Computed values

ordered Ga0.25Al0.75P [P-43m, No. 215], indium substituting for gallium, ordered compound, μi set to the pure elements / DFT-HSE06 (remark: not checked against measurements) / formation energy with Fermi level in mid gap: 0.47 eV / most stable charge with Fermi level in mid gap: 0.00 e / formation energy with Fermi level at valence band top (charge 0): 0.47 eV
free-standing (001) slab of monoclinic (P21/c) Hf0.5Zr0.5O2 with 6 cation layers, Hf and Zr in alternate planes, 2×1 cell, bare, doped with 1 Sr for Hf and 1 O vacancy per 53 Å² cell, dopants in the outermost cation layer at the face with the lower vacuum level before doping / PBEsol on r²SCAN+rVV10 geometries (remark: the same calculation in r2SCAN+rVV10 missed its lab check; includes a lasting rearrangement of the host) / segregation energy from the film's middle (negative if favorable): -2.406 eV per Sr
ferroelectric orthorhombic HfO2, titanium–vacancy defect pair (Ti_Hf–V_O), charge -2, spin 1, on the O site with 4 Hf at a mean 2.18 Å, about C1 symmetry, nucleus: Hf with 6 O at 2.06 to 2.22 Å, 3.21 Å from the atom with the most spin / r²SCAN on HSE06 geometries (remark: hardly checked against measurements for such a metal; the electron may be partly the host's own; the isotropic part lacks core polarization) / isotropic ¹⁷⁷Hf hyperfine coupling a: -7.73 MHz / axial ¹⁷⁷Hf hyperfine coupling b (A∥ = a + 2b): 0.53 MHz
amorphous SiO2 surface with 1.4 free OH/nm², etch step (*O)3Si(OH) + HCl(g) → (*O)3SiCl + H2O(g) (HCl replacing OH), at the silicon atom originally bound to oxygen at 1.62, 1.64, 1.64 and 1.66 Å, with the 1.62 Å bond being cleaved, 1.45 nm² slab model / HSE06-D3(BJ)//r²SCAN+rVV10 (remark: not checked against measurements; one patch of a glass that a learned potential made; one site of one small amorphous model; the surface is metastable, as it has a lower form) / adsorption energy before reaction (negative if bound): -0.49 eV
the gas-phase ligand exchange RuOF4 + SiH2Cl2 → RuH(O)F3 + SiHCl2F / ωB97M-V//ωB97X-D3(BJ) / Eckart tunneling factor at the highest transition state (100 °C): 1 / Eckart tunneling factor at the highest transition state (200 °C): 1 / Eckart tunneling factor at the highest transition state (300 °C): 1 / Eckart tunneling factor at the highest transition state (400 °C): 1
Nb_6 cluster on the clean distorted cubic TaN(100) surface, energetically best mounded or standing shape / DFT-PBEsol (remark: a soft, vacancy-free slab, unlike the real crystal) / shortest Nb-Nb distance within the cluster: 2.47 Å / shortest distance to a surface N atom: 2.02 Å / net Bader charge on the cluster: 1.53 e / net Hirshfeld spin moment on the cluster: 0.0 μB / adhesion energy against the free cluster frozen in this shape (positive if bound): 19.30 eV
bare monoclinic ZrO2(-111), band of the rock of CH3 bonded to N (mixed with the antisymmetric N-C stretch of CH3 bonded to N; the 2nd highest in wavenumber of 3 such; 3 modes per cell) at the reacting site after the step SiMe3(NMe2) → SiMe3* + NMe2*, 1.3 nm² cell / rev-vdW-DF2 (remark: such values missed their lab check in r2SCAN+rVV10; the product may have lower forms) / harmonic wavenumber (intensity-weighted mean): 1093 cm-1
clean Si(001)-2×1, band of the scissor of AsH2 bonded to Si (one mode per cell) at the reacting site after the step AsH3(g) → AsH2* + H* (at the two atoms of one dimer (bare Si and bare Sn)), 2.4 nm² cell / DFT-PBEsol (remark: not checked against measurements; the product may have lower forms; rough, from few k-points) / infrared intensity (per cell, summed over both in-plane directions): 48 km/mol
F-terminated bixbyite Y2O3(111) (3.1 F nm⁻²), reaction Y* + 3 F* + CH3OH(g) → Y vacancy + YF2(OCH3)(g) + HF(g) at a top Y atom (originally bonded to 3 O and 3 F), A = 1.94 nm² per surface cell / ωB97M-V//r²SCAN+rVV10 (remark: r2SCAN+rVV10 missed its lab check on which materials etch) / overall reaction energy per atom removed: 9.56 eV
a-InGaO (In:Ga = 1:5), O atom (bonded to 3 Ga at 1.85 to 1.93 Å) (the lower in coupling of 2 such), melt-quench model no. 3, without defects / DFT-r2SCAN (remark: such values missed their lab check; a learned potential made the glass) / quadrupole coupling C_Q of ¹⁷O: 6.21 MHz / field-gradient asymmetry η: 0.20
TiSi [Pnma], Br trapped at a vacancy of Si, Br next to 5 Ti and 2 Si, including the vacancy's formation, Br taken from HBr with release of H2, removed Si referred to the pure element / PBEsol on rescaled r²SCAN geometries (remark: not checked against measurements) / solution energy (without zero-point energy): 3.22 eV / solution energy (with zero-point energy from r2SCAN): 3.23 eV
α-Al2O3 [R-3c], interstitial Ir, charge 0, spin 1/2, about C1 symmetry, nucleus: Ir with 5 O at 2.01 to 2.48 Å and 1 Al at 2.18 Å, part of the defect and with the most spin / DFT-HSE06 (remark: this charge is never the stable one) / net spin on the atom (in its Voronoi cell): 0.758 electrons / net s spin on the atom (in its PAW sphere): -0.009 electrons / net p spin on the atom (in its PAW sphere): 0.009 electrons / net d spin on the atom (in its PAW sphere): 0.745 electrons
F-doped rutile GeO2 (P42/mnm) with 3.12% of the O sites substituted (2.2×10²¹ cm⁻³), periodically doped with neutral impurities, r2SCAN cell parameters from before doping, excluding SOC / TASK on r²SCAN geometries (remark: not checked against measurements) / number of free electrons per dopant: 1
α-quartz GeO2 [P3121], Ag migration by the interstitial mechanism, path: the lowest for long-range travel along one line, charge +1 / DFT-r2SCAN (remark: not checked against measurements) / migration barrier: 0.15 eV / migration volume (positive if pressure raises the barrier): 3.6 Å³ / slope of the migration barrier with tensile biaxial strain in the (001) plane: -23 meV/% / slope of the migration barrier with tensile strain under uniaxial stress along [100] (minimum over orientations): -57 meV/% / slope of the migration barrier with tensile strain under uniaxial stress along [100] (maximum over orientations): 17 meV/%
6-layer stack of BN in Ab Ca Ab Ca Ab Bc stacking, sites labeled bottom to top, uppercase for anions and lowercase for cations / rev-vdW-DF2 (remark: not checked against measurements) / lattice constant (fixed at the lone layer's): 2.509 Å / electrostatic potential step (vacuum above minus below): 141.1 mV / out-of-plane 2D polarization (positive upward): 1.249 pC/m
4H-SiC, boron–gallium defect pair (B_Si–Ga_Si), 4H polytype, charge -1, spin 1/2, on the hexagonal site of Si and the hexagonal site of Si, about C1 symmetry, nucleus: B with 4 C at 1.67 to 1.82 Å, part of the defect, 1.67 Å from the atom with the most spin / PBEsol on HSE06 geometries / isotropic ¹¹B hyperfine coupling a: -9.68 MHz / axial ¹¹B hyperfine coupling b (A∥ = a + 2b): 1.54 MHz / quadrupole coupling eQVzz/h of ¹¹B: 0.71 MHz / net spin on the atom (in its Voronoi cell): 0.011 electrons
a-InZnO (In:Zn = 5:1), H atom (of a hydroxyl; nearest O at 1.026 and 1.53 Å; its O has Zn at 1.98 Å (which has 4 O), Zn at 2.12 Å (5 O), In at 2.21 Å (6 O)) at interstitial H (charge +1; as a hydroxyl; nearest metals Zn at 2.5 Å, Zn at 2.5 Å, In at 2.7 Å, In at 2.7 Å and In at 2.8 Å) / HSE06 on r²SCAN geometries (remark: such values missed their lab check, which had only other elements; a learned potential made the glass) / quadrupole coupling C_Q of ²H: 0.138 MHz / field-gradient asymmetry η: 0.05
Ni2Si [Pnma, No. 62], zirconium substituting for nickel, lowest-energy inequivalent site / optB86b-vdW on r²SCAN geometries (remark: not checked against measurements) / solution energy (against bulk Zr and bulk Ni): 0.82 eV
the gas-phase protolysis WO(CH3O)2Cl2 + CH3OH → WO(CH3O)3Cl + HCl / transition-state theory with Eckart tunneling on ωB97M-V//ωB97X-D3(BJ) (remark: this method missed its lab check on rates; overstated, as the saddle lies below the reactants) / log10 of the reaction probability per collision (100 °C, high-pressure limit): -4.2 / log10 of the reaction probability per collision (200 °C, high-pressure limit): -4.4 / log10 of the reaction probability per collision (300 °C, high-pressure limit): -4.5 / log10 of the reaction probability per collision (400 °C, high-pressure limit): -4.6
amorphous 5:1:3 indium-gallium-zinc oxide, O atom (bonded to 1 In and 2 Ga; 3.03 Å from the defect) at interstitial H (charge -1; as a hydroxyl; nearest metals In at 2.5 Å, In at 2.6 Å, In at 2.6 Å, Ga at 2.7 Å and Zn at 3.0 Å) / DFT-r2SCAN (remark: not checked against measurements; a learned potential made the glass; it may ionize in a larger cell; metals trap two of the electrons, and in HSE06 such forms are almost never as stable as charge +1; without the cell's charged background, about 0.2 eV higher per unit of positive charge; with the core hole its sign may differ) / initial-state O 1s binding-energy shift (relative to its element's mean in the defect-free film): 0.60 eV / initial-state O 1s binding-energy shift (relative to the same atom without the defect): 0.00 eV
monoclinic (P21/c) HfO2 with Sr on 3.12% of the cation sites, compensating vacancies on 1.56% of the O sites and uncompensated vacancies on 1.56% of the O sites, stress-free, one quasi-random Hf31SrO62 cell / DFT (LDA) (remark: not checked against measurements) / calculated band gap (counting any defect levels): 0.88 eV
amorphous HfOF2, reaction Hf* + 4 F* + Sn(acac)2(g) → Hf vacancy + HfF3(acac)(g) + SnF(acac)(g) at a top Hf atom (originally bonded to 6 F), 1.39 nm² cell / rev-vdW-DF2//r²SCAN+rVV10 (remark: r2SCAN+rVV10 missed its lab check on which materials etch; one site of one small amorphous model) / overall reaction energy per atom removed: 1.82 eV
beta-Ga2O3, iron–magnesium defect pair (Fe_Ga–Mg_Ga), charge -1, spin 5/2, on the Ga site with 6 O at a mean 2.00 Å and the Ga site with 6 O at a mean 2.00 Å, about C1 symmetry, nucleus: O with 1 Ga at 1.81 Å, 1 Fe at 1.89 Å and 1 Mg at 2.04 Å, 1.89 Å from the atom with the most spin / r²SCAN on HSE06 geometries / quadrupole coupling eQVzz/h of ¹⁷O: -3.80 MHz / net spin on the atom (in its Voronoi cell): 0.208 electrons
(100)-oriented orthorhombic Hf0.5Zr0.5O2 on amorphous SiO2, Zr atom (bonded to 7 O at 2.01 to 2.63 Å; 2.5 Å from the defect's centre; 1.5 Å into the orthorhombic Hf0.5Zr0.5O2 from the interface) at an O vacancy with added N (charge +3; spin moment 2 μB; 0.1 Å into the orthorhombic Hf0.5Zr0.5O2 from the interface) in a stack / HSE06 ΔSCF (remark: atoms' shifts narrowly missed their lab check; one small model of the interface; the alloy is an ordered stand-in; the mean of any spin-split line; includes a wider rearrangement of the stack; atoms move off their sites) / core-level Zr 3d binding-energy shift (relative to the same atom without the defect): 0.75 eV
clean W(110) surface, C atom (in C2H5N; bonded to 3 H and N) of the adsorbed product of the step NMe2* → MeN=CH2* + H* (earlier: NMe2 is adsorbed alone), surface coverage 0.88 nm⁻² / PBEsol ΔSCF on r²SCAN+rVV10 geometries (remark: its lab check passed, but had no case like this; the product may have lower forms) / core-level C 1s binding energy (from the Fermi level, calibrated to one measured line): 285.39 eV
amorphous gallium zinc oxide (1:1 Ga:Zn) with one O replaced by Cl, at the oxygen site bound to gallium at 1.84 and 1.86 Å and to zinc at 1.94 Å before defect formation / HISS (remark: a learned potential made the glass; not checked against measurements; one site in one model; includes a lasting rearrangement of the glass) / reaction energy of filling the O vacancy (negative if favourable) (from ½Cl2, charge 0 when empty and +1 when filled, Fermi level at the conduction band minimum): -0.80 eV
β-Si3N4(0001) functionalized with NH2 at 6.0/nm² and NH at 6.0/nm², band of the bend of CH bonded to two C (the 5th highest in wavenumber of 9 such; 2 modes per cell) at the reacting site after the step N-H* + SiPh(OMe)3 → N-SiPh(OMe)2* + MeOH, A_cell = 1.5 nm² / DFT-PBEsol (remark: not checked against measurements; the product may have lower forms; rough, from few k-points) / infrared intensity (per cell, summed over both in-plane directions): 5.3 km/mol
the transition state of the gas-phase ligand exchange TaH3(CH3O)2 + AlH3 → TaH4(CH3O) + AlH2(CH3O), singlet path / ωB97X-D3(BJ) / Ta-O distance (breaking bond): 1.92 Å / Ta-O Mayer bond order (breaking bond): 0.90 / Al-H distance (breaking bond): 1.71 Å / Al-H Mayer bond order (breaking bond): 0.52 / Ta-H distance (forming bond): 1.98 Å / Ta-H Mayer bond order (forming bond): 0.42
AlN:Ca,Si (16.7 and 16.7 cat%, respectively), layered hexagonal structure with the layers fixed flat, lattice-matched in plane to wurtzite (0001), biaxially strained by +1%, one SQS supercell (Al32Ca8Si8N48) / HSE06 on r²SCAN+rVV10 geometries (remark: not checked against measurements) / energy relative to the wurtzite film: 425.7 meV per formula unit
antipolar orthorhombic (Pbca) HfO2 with Al on 9.38% of the cation sites and P on 9.38% of the cation sites, stress-free, one quasi-random Hf26Al3P3O64 cell / DFT-PBEsol (remark: not checked against measurements) / shortest edge of the pseudocubic cell: 4.936 Å / middle edge of the pseudocubic cell: 5.098 Å / longest edge of the pseudocubic cell: 5.185 Å
reaction Ni(CH2CHCH2)(Cp)* → Ni(CH2CHCH)(Cp)* + H* on Al/Ni-terminated NiAl(110) precovered with 22.4 Ni per nm², lateral cell area: 0.94 nm² / harmonic transition-state theory on r²SCAN+rVV10//rev-vdW-DF2 (remark: the same calculation in rev-vdW-DF2 missed its lab check on clean surfaces' barriers; the surface itself rearranges; may include the slab's own magnetism; the program warned about an electronic state; an adsorbate's ring lies on the surface, and has nearly left its metal; an adsorbed state may be short-lived; the layer rearranges into a higher form than its reference, and a lower one may exist; only an estimate, as no saddle converged; may be too fast, as any rise to the separated fragments isn't counted) / log10 of the forward rate constant in s⁻¹ (200 °C): 10.1 / log10 of the forward rate constant in s⁻¹ (300 °C): 10.6 / log10 of the forward rate constant in s⁻¹ (400 °C): 10.9
Ge, platinum at a substitutional site, lowest-energy structure taken separately for each charge / DFT-r2SCAN (remark: the spin is unsure) / relaxation volume (charge -1, Fermi level at the valence band top): 0.2 Å³ / relaxation volume (charge -1, Fermi level at the conduction band bottom): -7.3 Å³ / slope of the formation energy with tensile biaxial strain in the (001) plane (charge -1, Fermi level at the valence band top, minimum over orientations): -102 meV/% / slope of the formation energy with tensile biaxial strain in the (001) plane (charge -1, Fermi level at the valence band top, maximum over orientations): 50 meV/% / slope of the formation energy with tensile strain under uniaxial stress along [110] (charge -1, Fermi level at the valence band top, minimum over orientations): -92 meV/% / slope of the formation energy with tensile strain under uniaxial stress along [110] (charge -1, Fermi level at the valence band top, maximum over orientations): 24 meV/%